Fe2ZrAl (Fm-3m) was studied in r²SCAN, where its largest spin moment within a sphere equals 2.34 μB.

RhRuF6 (P312) was studied in r²SCAN, where its largest spin moment within a sphere equals 0.65 μB.

Mg14ZnNiO16 (P4/mmm) was studied in r²SCAN+U, where its largest spin moment within a sphere equals 1.68 μB.

Within r²SCAN, Na2NpS3 (C2/m) is found to have a largest spin moment within a sphere of 2.94 μB.

MnPt2Cu3 (Fddd) was studied in r²SCAN, where its largest spin moment within a sphere equals 3.88 μB.

Ti8CuSb2 (C2/m) was studied in r²SCAN, where its largest spin moment within a sphere equals 0.70 μB.

Within r²SCAN, TiTa3Nb6 (P2_1/m) is found to have a largest spin moment within a sphere of 0.42 μB.

Within r²SCAN, PdGaCrO6 (P4_2nm) is found to have a largest spin moment within a sphere of 1.12 μB, a mean spin splitting in the top 1 eV of filled states of 0.034 eV, a mean spin splitting in the bottom 1 eV of empty states of 0.037 eV and a best other order less best altermagnet of 1.6 meV per magnetic atom.

FeAlTeO6 (P-31c) was studied in r²SCAN+U, where its largest spin moment within a sphere equals 4.11 μB, its mean spin splitting in the top 1 eV of filled states equals 0.014 eV, its mean spin splitting in the bottom 1 eV of empty states equals 0.007 eV and its best other order less best altermagnet equals 7.8 meV per magnetic atom.

ScCo2NiB (P4/mmm) was studied in r²SCAN, where its largest spin moment within a sphere equals 1.19 μB, its mean spin splitting in the top 1 eV of filled states equals 0.293 eV, its mean spin splitting in the bottom 1 eV of empty states equals 0.37 eV, its largest spin polarisation of a current equals 6 % and its best other order less best altermagnet equals 5.0 meV per magnetic atom.

TlNiInBr6 (P312) was studied in r²SCAN+U+rVV10, where its largest spin moment within a sphere equals 1.64 μB.

V7Fe (I4/mmm) was studied in r²SCAN, where its largest spin moment within a sphere equals 1.39 μB.

CsRbMnBr4 (P2_1/m) was studied in r²SCAN+U+rVV10, where its largest spin moment within a sphere equals 4.38 μB.

Ba2InOsO6 (Fm-3m) was studied in r²SCAN, where its largest spin moment within a sphere equals 1.36 μB.

Ni2GeF8 (C2/m) was studied in r²SCAN+U, where its largest spin moment within a sphere equals 1.75 μB.

Cs4NiAs2 (R-3m) was studied in r²SCAN+rVV10, where its largest spin moment within a sphere equals 1.08 μB.